DFT results

the gas-phase reaction Si(NH2)2(NMe2)2 → Si(NH2)(NMe2)2 + NH2 by ωB97M(2)//PBE0-D3(BJ) (remark: not checked against measurements) -> bond-breaking enthalpy at 298 K 473.6 kJ/mol
the gas-phase reaction SnF4 → SnF3 + F by ωB97M-V//PBE0-D3(BJ) -> bond-breaking enthalpy at 298 K 442.3 kJ/mol, reaction free energy at 298 K and 1 bar 398 kJ/mol, reaction free energy at 500 K and 1 bar 367 kJ/mol, reaction free energy at 700 K and 1 bar 336 kJ/mol
the gas-phase reaction Te(SiMe3)2 → Te(SiMe3) + SiMe3 by PBE0-D3(BJ) (remark: spin-orbit coupling is treated only roughly) -> bond-breaking enthalpy at 298 K 283.9 kJ/mol, entropy change of the reaction at 298 K and 1 bar 184 J/(mol K)
gas-phase reaction GeMe3(OtBu) → GeMe2(OtBu) + Me by ωB97M(2)//PBE0-D3(BJ) -> bond-breaking enthalpy at 298 K 338.2 kJ/mol
gas-phase reaction RuCp2 → RuCp + Cp by PBE0-D3(BJ) (remark: not checked against measurements) -> bond-breaking enthalpy at 298 K 578.4 kJ/mol, entropy change of the reaction at 298 K and 1 bar 242 J/(mol K)
the gas-phase reaction Nb(CF3)Cl4 → NbCl4 + CF3 by r²SCAN-D4//PBE0-D3(BJ) (remark: not checked against measurements) -> bond-breaking enthalpy at 298 K 146.7 kJ/mol
the gas-phase reaction Zr(NMe2)3(dmae) → Zr(NMe2)3 + dmae, dmae: 2-dimethylaminoethoxo by ωB97M(2)//PBE0-D3(BJ) (remark: not checked against measurements) -> bond-breaking enthalpy at 298 K 522.3 kJ/mol
gas-phase reaction ZrF4(NH3) → ZrF4 + NH3 by CCSD(T)//PBE0-D3(BJ) (remark: not checked against measurements) -> bond-breaking enthalpy at 298 K 95.5 kJ/mol
gas-phase reaction RhCp(CO)(NMe3) → RhCp(CO) + NMe3 by ωB97M(2)//PBE0-D3(BJ) (remark: not checked against measurements; a ground state's spin is unsure) -> bond-breaking enthalpy at 298 K 159.2 kJ/mol
gas-phase reaction TeH(SH) → TeH + SH by CCSD(T)//PBE0-D3(BJ) (remark: not checked against measurements; spin-orbit coupling is treated only roughly) -> bond-breaking enthalpy at 298 K 206.4 kJ/mol
gas-phase reaction HfEt2 → HfEt + Et by CCSD(T)//PBE0-D3(BJ) (remark: not checked against measurements) -> bond-breaking enthalpy at 298 K 279.6 kJ/mol
gas-phase reaction Co(mmp)2 → Co(mmp) + mmp, mmp: 1-methoxy-2-methyl-2-propoxo by ωB97M(2)//PBE0-D3(BJ) (remark: not checked against measurements; a ground state's spin is unsure) -> bond-breaking enthalpy at 298 K 445.3 kJ/mol